1. TiC [#225], argon trapped by the carbon vacancy: RPBE on rescaled r²SCAN geometries (remark: not checked against measurements; the lowest interstitial has a host atom off its site, which may take a high barrier to reach) log₁₀(N_vac/N_host) for a trapped Ar fraction of 0.5 at T = 100 °C -44.5, log₁₀(N_vac/N_host) for a trapped Ar fraction of 0.5 at T = 400 °C -24.1, log₁₀(N_vac/N_host) for a trapped Ar fraction of 0.5 at T = 800 °C -14.6